C [#227], positive (interstitial-type) Frank partial with an C interstitial, Burgers vector 1/3⟨111⟩, line along ⟨110⟩, fault plane (111), core structure: 5/7 ring, with every atom fourfold, one defect per 10.1 Å of line by r²SCAN (remark: not checked against measurements) => transition level above the bulk valence band (+1/0, at the core) 0.86 eV, transition level above the bulk valence band (0/-1, at the core) 2.92 eV, transition level above the bulk valence band (+1/0, in the bulk) 0.61 eV, transition level above the bulk valence band (0/-1, in the bulk) 3.69 eV
SiI2CH2CHCH2 adsorbed on Co/Si-terminated CoSi2(110) by optB88-vdW//rev-vdW-DF2 (remark: the same calculation in rev-vdW-DF2 missed its lab check; some starts fell apart, so it may be short-lived) => formation energy (against CH4(g), SiH4(g), HI(g) and H2(g)) -1.06 eV